Calculated properties

DFT-PBE predicts that a neutral Zn vacancy (site 2 of 2) in Cd3HgZn4Se8 (space group R3m) (32-atom cell, from the pure elements) has a formation energy of 3.05 eV.
DFT-r2SCAN gives a neutral Mg interstitial in MgGaAlSe4 (space group I-4) (35-atom cell, from the pure elements) (remark: doubtful: it includes the strain energy of another functional's geometry) a formation energy of 1.83 eV.
DFT-PBE gives a neutral germanium antisite on the silicon site (Ge_Si) in ordered Si₀.₁₂₅Ge₀.₈₇₅ (space group Cm) (32-atom simulation cell, Si-rich chemical potentials) a formation energy of -0.10 eV.
rev-vdW-DF2 gives a neutral tungsten antisite on the niobium site (W_Nb) in WNbS₃Te (space group P3m1) (+0.8% biaxial strain in the (0001) plane of the ordered structure, 24-atom supercell, referenced to the pure elements) a formation energy of 0.83 eV.
DFT-PBE gives a neutral selenium antisite on the tin site (Se_Sn) in a sheet of SnSe₂ (tin selenide) (36-atom simulation cell, Sn-rich chemical potentials) a formation energy of 2.04 eV.
vdW-DF gives a neutral Se vacancy in 2H-MoSe2 (space group P63/mmc) (24-atom cell, Se-rich) (remark: doubtful: it includes the strain energy of another functional's geometry) a formation energy of 2.28 eV.
DFT (LDA) predicts that a neutral cadmium monovacancy (V_Cd) (next to 4 Se) in ordered CdSe₀.₅S₀.₅ (space group P4̄m2) (24-site supercell, all Δμ = 0 relative to the elemental phases) (remark: doubtful: it includes the strain energy of another functional's geometry) has a formation energy of 3.44 eV.
PET-MAD-S 1.6 (machine-learned potential) predicts that a neutral Se vacancy in chalcopyrite CuInSe2 (space group I-42d) (32-atom cell, from the pure elements) has a formation energy of 2.21 eV.